We ran SevenNet-l3i5 (machine-learned potential) on ZnCdMgTeO<sub>6</sub> in R3 and found that its elastic stiffness c44 is 46.01 GPa, its VRH Poisson's ratio is 0.310, its longitudinal wave speed c<sub>L</sub> in a polycrystal is 5.758 km/s, its S-wave velocity of the polycrystalline material is 3.020 km/s and its Debye temperature Θ<sub>D</sub> from the average sound velocity is 441.3 K. We ran PBEsol+SOC on MgPd<sub>2</sub>Sc<sub>3</sub> in P4/mmm (on the lattice of Sc3Pd2Zn) (remark: doubtful: the average over energy may be far from the value at the Fermi level itself, and can even change the other way) and found that its density of states within about 0.2 eV of the Fermi energy is 0.707 states/eV per atom. When Ag2SbAlS4 in I-4 is calculated with DFT-PBEsol (remark: without LO-TO splitting), the highest-frequency Γ mode without LO–TO splitting is 401 cm⁻¹. We ran DFT-PBEsol on Ga<sub>2</sub>NiRhBa in I-4m2 and found that its product of resistivity and electron mean free path in the ab plane is 20.57 10⁻¹⁶ Ω m², its c-axis resistivity scaling figure of merit (ρ<sub>0λ</sub>) is 14.27 10⁻¹⁶ Ω m², its VRH Poisson's ratio is 0.285, its longitudinal wave speed c<sub>L</sub> in a polycrystal is 3.681 km/s, its S-wave velocity of the polycrystalline material is 2.019 km/s and its Debye temperature Θ<sub>D</sub> from the average sound velocity is 248.2 K. We ran DFT-r2SCAN on B<sub>2</sub>PAs in I-42d (-1.5% uniaxial strain along [110]) and found that its computed E<sub>gap</sub> is 1.27 eV. We ran HISS on ScY<sub>2</sub> in Cmcm and found that its density of states within about 0.4 eV of the Fermi energy is 1.464 states/eV per atom. We ran OFR2 on Ca<sub>2</sub>BaF<sub>6</sub> in Immm (remark: doubtful: it includes the strain energy of another functional's geometry) and found that its formation energy from the elements is -3.88 eV atom⁻¹. We ran DFT-r2SCAN on Ag<sub>3</sub>SeF<sub>2</sub> in Immm and found that its length of lattice vector a is 3.444 Å, its lattice parameter b is 5.239 Å, its c lattice constant is 11.14 Å, its volumetric mass density is 7.277 g/cm3 and its nearest-neighbor distance averaged over all atoms is 2.415 Å.